Calculated properties

Calculations on N on B's site in BN (space group F-43m) (charge -1, spin 1/2, about Cs symmetry, nucleus: B with 4 N at 1.51 to 1.59 Å, 1.51 Å from the atom with the most spin) with r2SCAN on HSE06 geometries (remark: in a test radical the isotropic part was over 25% off the all-electron value) yield an isotropic ¹¹B hyperfine coupling constant of -7.29 MHz and a ¹¹B anisotropic hyperfine constant b (A∥ = a + 2b) of 2.16 MHz.
Calculations on Al(CH2CHCH2)Cl2 adsorbed on Al-terminated Ni2Al3(10-11) with detailed balance with unit sticking on RPBE//rev-vdW-DF2 (remark: the same calculation in rev-vdW-DF2 missed its lab check on binding energies) yield a log10 of the rate constant for desorption in s⁻¹ at 200 °C of 2.6, a log10 of the rate constant for desorption in s⁻¹ at 300 °C of 5.5 and a log10 of the rate constant for desorption in s⁻¹ at 400 °C of 7.5.
Calculations on Si–O bond rupture by aqueous H2F3⁻ attack on borosilicate glass modeled as the Si(OH)3–OB(OH)3⁻ cluster (explicit solvation by 3 further H2O, 1 mol dm⁻³ etchant, by an associative mechanism) with ωB97M-V/SMD//B3LYP-D4 (remark: this method missed its lab check; the change with temperature is unreliable; continuum solvation is poor at so high a charge) yield a Gibbs energy of activation at 80 °C taken as the largest increase from the reactants or any preceding minimum of 51.4 kJ/mol and a log10 of the pseudo-first-order Eyring rate constant per bond in s⁻¹ at 80 °C and 1 mol/L etchant of 5.3.
With HSE06 on r2SCAN geometries, we obtain for an In atom (bonded to 6 O at 2.11 to 2.43 Å) in In-Ga-Zn oxide (amorphous, 2:1:1 metal atomic ratio) (defect-free quenched configuration #8) (remark: such values missed their lab check, which had only other elements; a learned potential made the glass) a ¹¹⁵In NMR quadrupolar coupling parameter C_Q of -279 MHz.
With transition-state theory on RPBE//r2SCAN+rVV10, we obtain for the reaction H(g) + Cl* → HCl(g) (abstraction by a radical) at a surface Si atom on otherwise H-covered 4H-SiC(0001) (a neighbouring Si bears H, 0.98 nm² cell) (remark: r2SCAN+rVV10 missed its lab check on barriers) a common logarithm of the barrier-crossing frequency per free site, in s⁻¹, from the gas at 1 Torr and 1100 °C of 4.1, a common logarithm of the barrier-crossing frequency per free site, in s⁻¹, from the gas at 1 Torr and 1350 °C of 4.4 and a common logarithm of the barrier-crossing frequency per free site, in s⁻¹, from the gas at 1 Torr and 1600 °C of 4.6.
Calculations on an O atom (bonded to 4 Zn; 3.86 Å from the defect) at interstitial H (charge -1; as a hydroxyl; nearest metals Zn at 2.5 Å, Zn at 2.5 Å, Zn at 2.8 Å, Zn at 2.9 Å and Ga at 3.0 Å) in amorphous Ga-Zn-O with Ga:Zn = 1:5 with HSE06 on r2SCAN geometries (remark: such values missed their lab check; a learned potential made the glass; metals trap two of the electrons, and in HSE06 such forms are almost never as stable as charge +1; includes a lasting rearrangement of the glass) yield a C_Q(¹⁷O) of 3.21 MHz.
Calculations on the reaction Ge-Se + HCl → Ge-Cl + H-Se of one molecule with one Ge-Se bond in amorphous GeSe (at one 2.41 Å bond picked for a low transition state, with the attacked Ge bonded to 1 Se and 3 Ge, and the leaving Se to 2 Ge at an angle of 113° to the bond) with transition-state theory on r2SCAN+rVV10 (remark: not checked against measurements; a learned potential made the glass; the attacked bond doesn't fully break; no tunnelling or back reaction) yield a log10 of the attempt frequency in s⁻¹ at 900 °C, including the zero-point energy factor of 12.6.
With HSE06 on r2SCAN geometries, we obtain for an O atom (bonded to 2 In and 2 Zn; 3.55 Å from the defect) at an O vacancy holding two H (charge 0; as two H on metals; the missing O was bonded to 2 In and 2 Zn; nearest metals In at 2.0 Å, Zn at 2.0 Å, Zn at 2.2 Å, In at 2.7 Å and Ga at 3.3 Å) in amorphous InGaZnO4 quenched at 3 K/ps (remark: such values missed their lab check; a learned potential made the glass; the sign means little, as η is near 1) a C_Q(¹⁷O) of 3.45 MHz.
Calculations on the reaction [Cr(C6H5O2)(H2O)4]²⁺ ⇌ [Cr(C6H4O2)(H2O)4]⁺ + H⁺ in aqueous solution (ligand, in any protonation state: catecholate) with PBE0-D3(BJ)/SMD//B3LYP-D4 with no outer waters and a literature proton hydration energy (remark: the same calculation in ωB97M-V/SMD missed its lab check; the method's mean absolute error on like measurements is 4.1 log units) yield an acidity constant pK_a at 25 °C of -5.0.
With harmonic transition-state theory on optB88-vdW//rev-vdW-DF2, we obtain for the reaction Si2H6* + F* → SiH3SiH2* + HF* on Si-terminated HfSi(210) (axes b < c < a) (remark: the same calculation in rev-vdW-DF2 missed its lab check on barriers; an adsorbate has partly split; only an estimate, as no saddle converged) a log10 of the forward rate constant in s⁻¹ at 200 °C, per site at unit coverages of -4.5, a log10 of the forward rate constant in s⁻¹ at 300 °C, per site at unit coverages of -1.5, a log10 of the forward rate constant in s⁻¹ at 400 °C, per site at unit coverages of 0.7 and a log10 of the reverse reaction rate per site in s⁻¹ at unit coverages and 300 °C of 9.8.
With r2SCAN+rVV10, we obtain for one CH4 molecule in amorphous GeS2 network (remark: not checked against measurements; a learned potential made the glass) a binding energy at the deepest site in the host (free gas as zero, negative if bound, median across 5 cells) of -0.29 eV and an energy of solution from the free gas into the most stable site, zero-point energy included (negative if bound, median of 5 simulation cells) of -0.25 eV.
Calculations on calcium and silicon co-doped GaN, hexagonal BN-like polymorph with planarity enforced, 8.33% and 8.33% of cation sites respectively (in-plane cell vectors of the wurtzite phase's (0001) plane scaled by -2% biaxial strain, one special quasi-random Ga40Ca4Si4N48 cell) with r2SCAN+rVV10 yield a cell volume per cation of 23.48 Å^3, a unit-cell c/a ratio of 1.757 and an average in-plane stress (positive = tensile, negative = compressive) of -17.4 GPa.